DFT results

compound & symmetry & case & method & remark & result \\
\hline
Al$_4$InSb$_5$ & Imm2 & antisite antimony on the indium sublattice ($\mathrm{Sb_{In}}$) & DD-RSH-CAM & - & (2+/+) thermodynamic transition level above the valence band edge 0.39 eV; (+/0) thermodynamic transition level above the valence band edge 0.75 eV; (0/-) thermodynamic transition level above the valence band edge 1.51 eV; (0/-) thermodynamic transition level below the conduction band edge 0.12 eV \\
CaAlSiO4F & C2/c & Al vacancy & DD-RSH-CAM & further charges may be stable & (0/-) thermodynamic transition level above the valence band edge 2.89 eV; (0/-) thermodynamic transition level below the conduction band edge 6.73 eV; (-/2-) thermodynamic transition level above the valence band edge 3.87 eV; (-/2-) thermodynamic transition level below the conduction band edge 5.76 eV \\
BaBiFMg & P4/nmm & magnesium monovacancy ($\mathrm{V_{Mg}}$) & r2SCAN+rVV10 with HSE06 band edges & further charges may be stable & (2+/0) thermodynamic transition level above the valence band edge 0.10 eV; (2+/0) thermodynamic transition level below the conduction band edge 1.40 eV; (0/2-) thermodynamic transition level above the valence band edge 0.32 eV; (0/2-) thermodynamic transition level below the conduction band edge 1.18 eV \\
amorphous Si-N-O (40 at.% N and 20 at.% O, balance Si) & - & carbon-for-nitrogen substitution ($\mathrm{C_{N}}$), averaged over sites & HSE & this method failed its lab check in oxides; a learned potential made the glass; often metastable & (2+/+) thermodynamic transition level above the valence band edge -0.25 eV; (2+/+) thermodynamic transition level below the conduction band edge 4.93 eV \\
As$_4$GeNa$_8$ & Fd-3m & arsenic self-interstitial ($\mathrm{As_{i}}$) & DD-RSH-CAM & - & (+/0) thermodynamic transition level above the valence band edge 0.97 eV; (+/0) thermodynamic transition level below the conduction band edge 0.08 eV; (0/-) thermodynamic transition level above the valence band edge 1.03 eV; (0/-) thermodynamic transition level below the conduction band edge 0.01 eV \\
Cu$_6$S$_8$Se$_4$Sn$_3$Zn$_3$ & Cm & fluorine-for-sulfur substitution ($\mathrm{F_{S}}$), 4b (0.21, 0.24, 0.93) & HSE & - & (+/-) thermodynamic transition level above the valence band edge 0.61 eV; (+/-) thermodynamic transition level below the conduction band edge 0.31 eV \\
FSTb & P4/nmm & nitrogen-for-sulfur substitution ($\mathrm{N_{S}}$) & DD-RSH-CAM & 4f levels left out & (2+/+) thermodynamic transition level above the valence band edge 0.98 eV; (2+/+) thermodynamic transition level below the conduction band edge 1.66 eV; (+/-) thermodynamic transition level above the valence band edge 1.23 eV; (+/-) thermodynamic transition level below the conduction band edge 1.41 eV \\
α-SSn & - & antisite sulfur on the tin sublattice ($\mathrm{S_{Sn}}$) & HSE & - & (0/2-) thermodynamic transition level above the valence band edge 0.56 eV; (0/2-) thermodynamic transition level below the conduction band edge 0.62 eV \\
Sr2Sn & Pnma & In on Sn's site & HSE & - & (0/-) thermodynamic transition level above the valence band edge 0.31 eV; (0/-) thermodynamic transition level below the conduction band edge 0.29 eV \\
As$_4$SnSr$_3$ & Pnma & oxygen-for-arsenic substitution ($\mathrm{O_{As}}$), Wyckoff 4c, x = 0.18, y = 0.25, z = 0.79 & HSE & - & (+/-) thermodynamic transition level above the valence band edge 0.66 eV; (+/-) thermodynamic transition level below the conduction band edge 0.49 eV \\
Ag$_3$Ge$_3$P$_6$Sn$_2$ & I-43m & oxygen-for-phosphorus substitution ($\mathrm{O_{P}}$) & HSE & - & (+/0) thermodynamic transition level above the valence band edge 0.01 eV; (+/0) thermodynamic transition level below the conduction band edge 0.49 eV; (0/-) thermodynamic transition level above the valence band edge 0.02 eV; (0/-) thermodynamic transition level below the conduction band edge 0.48 eV \\
Au$_3$Sb$_4$Y$_3$ & I-43d & antisite yttrium on the gold sublattice ($\mathrm{Y_{Au}}$) & HSE & - & (2+/+) thermodynamic transition level above the valence band edge 0.46 eV; (2+/+) thermodynamic transition level below the conduction band edge 0.51 eV; (+/0) thermodynamic transition level above the valence band edge 0.90 eV; (+/0) thermodynamic transition level below the conduction band edge 0.07 eV \\
Cu2SiTe3 & Cc & interstitial Si & HSE & - & (-/2-) thermodynamic transition level above the valence band edge 0.81 eV; (-/2-) thermodynamic transition level below the conduction band edge 0.06 eV \\
aktashite (As$_4$Cu$_6$Hg$_3$S$_{12}$) & - & cobalt-for-arsenic substitution ($\mathrm{Co_{As}}$), 9b (0.17, 0.12, 0.99) & HSE & - & (0/-) thermodynamic transition level above the valence band edge 0.02 eV; (0/-) thermodynamic transition level below the conduction band edge 1.23 eV \\
CuNbO$_3$ & C2/m & titanium-for-niobium substitution ($\mathrm{Ti_{Nb}}$), 4h site at (0, 0.2, 0.5) & r2SCAN with HSE06 band edges & further charges may be stable & (0/-) thermodynamic transition level above the valence band edge 0.49 eV \\
amorphous Si$_3$N$_4$ & - & interstitial carbon ($\mathrm{C_{i}}$), averaged over sites & r²SCAN & the same calculation in HSE06 failed its lab check in oxides; a learned potential made the glass & (0/2-) thermodynamic transition level above the valence band edge 1.90 eV; (+/2-) thermodynamic transition level above the valence band edge 1.51 eV \\
BaCuScTe2Se & Cmcm & Sc vacancy & HSE & further charges may be stable & (+/2-) thermodynamic transition level above the valence band edge 0.15 eV; (+/2-) thermodynamic transition level below the conduction band edge 0.86 eV; (2-/3-) thermodynamic transition level above the valence band edge 0.42 eV; (2-/3-) thermodynamic transition level below the conduction band edge 0.59 eV \\
rocksalt PbTe & - & antisite tellurium on the lead sublattice ($\mathrm{Te_{Pb}}$) & HSE & further charges may be stable & (2+/+) thermodynamic transition level above the valence band edge 0.50 eV; (2+/+) thermodynamic transition level below the conduction band edge 0.65 eV; (+/0) thermodynamic transition level above the valence band edge 0.52 eV; (+/0) thermodynamic transition level below the conduction band edge 0.63 eV; (0/2-) thermodynamic transition level above the valence band edge 0.55 eV; (0/2-) thermodynamic transition level below the conduction band edge 0.60 eV \\
rhombohedral perovskite AlLaO$_3$ & - & aluminum monovacancy ($\mathrm{V_{Al}}$) & PBE0 & - & (0/3-) thermodynamic transition level above the valence band edge 1.48 eV \\
M'-LuO$_4$Ta & - & tungsten-for-tantalum substitution ($\mathrm{W_{Ta}}$) & r2SCAN with HSE06 band edges & - & (+/0) thermodynamic transition level above the valence band edge 3.96 eV; (+/0) thermodynamic transition level below the conduction band edge 1.79 eV; (0/-) thermodynamic transition level above the valence band edge 4.79 eV; (0/-) thermodynamic transition level below the conduction band edge 0.96 eV \\
wurtzite GaN & - & europium-for-gallium substitution ($\mathrm{Eu_{Ga}}$) & r2SCAN with HSE06 band edges & - & (0/-) thermodynamic transition level above the valence band edge 2.63 eV; (0/-) thermodynamic transition level below the conduction band edge 0.56 eV \\
In$_2$Se$_6$Zn$_3$ & R3 & indium self-interstitial ($\mathrm{In_{i}}$) & HSE & - & (3+/+) thermodynamic transition level above the valence band edge 1.54 eV; (3+/+) thermodynamic transition level below the conduction band edge 0.34 eV \\
BeGeAs2 & I-42d & Ge vacancy & HSE & further charges may be stable & (+/0) thermodynamic transition level above the valence band edge 0.05 eV; (+/0) thermodynamic transition level below the conduction band edge 1.24 eV \\
GaIn$_3$P$_4$ & P-43m & indium self-interstitial ($\mathrm{In_{i}}$) & r2SCAN with HSE06 band edges & - & (3+/2+) thermodynamic transition level above the valence band edge 0.35 eV; (3+/2+) thermodynamic transition level below the conduction band edge 1.22 eV; (2+/+) thermodynamic transition level above the valence band edge 0.63 eV; (2+/+) thermodynamic transition level below the conduction band edge 0.94 eV \\
Ba2Si3O8 & P21/c & V on Si's site, site 4e at 0.15 0.18 0.39 & r2SCAN with HSE06 band edges & - & (+/0) thermodynamic transition level above the valence band edge 3.31 eV; (+/0) thermodynamic transition level below the conduction band edge 2.99 eV; (0/-) thermodynamic transition level above the valence band edge 4.85 eV; (0/-) thermodynamic transition level below the conduction band edge 1.45 eV \\
2H-MoS$_2$ & - & phosphorus–tantalum defect pair ($\mathrm{P_{S}}$–$\mathrm{Ta_{Mo}}$) & HSE & - & (0/-) thermodynamic transition level above the valence band edge 0.11 eV \\
InScTe$_3$ & Cmc2$_1$ & scandium monovacancy ($\mathrm{V_{Sc}}$) & HSE & further charges may be stable & (+/-) thermodynamic transition level above the valence band edge 0.43 eV; (+/-) thermodynamic transition level below the conduction band edge 0.73 eV \\
BeCu$_2$SiTe$_4$ & I-42m & interstitial hydrogen ($\mathrm{H_{i}}$) & HSE & further charges may be stable & (+/-) thermodynamic transition level above the valence band edge 0.12 eV; (+/-) thermodynamic transition level below the conduction band edge 0.70 eV \\
Ag$_2$GeHgS$_2$Te$_2$ & C2 & germanium monovacancy ($\mathrm{V_{Ge}}$) & HSE & - & (2+/0) thermodynamic transition level above the valence band edge 0.52 eV; (2+/0) thermodynamic transition level below the conduction band edge 0.34 eV \\
Aurivillius-phase Bi$_2$CaO$_9$Ta$_2$ & Cmc2$_1$ & manganese-for-tantalum substitution ($\mathrm{Mn_{Ta}}$) & r2SCAN with HSE06 band edges & further charges may be stable & (+/0) thermodynamic transition level above the valence band edge 0.71 eV \\
β-Ca$_2$O$_4$Si & - & manganese-for-calcium substitution ($\mathrm{Mn_{Ca}}$), 4e site (0.02, 0.0, 0.3) & r2SCAN with HSE06 band edges & further charges may be stable & (2+/+) thermodynamic transition level above the valence band edge 0.77 eV \\
As$_4$CdGe$_2$Mg & I-4 & lithium-for-magnesium substitution ($\mathrm{Li_{Mg}}$) & DD-RSH-CAM & - & (0/-) thermodynamic transition level above the valence band edge 0.02 eV; (0/-) thermodynamic transition level below the conduction band edge 1.22 eV \\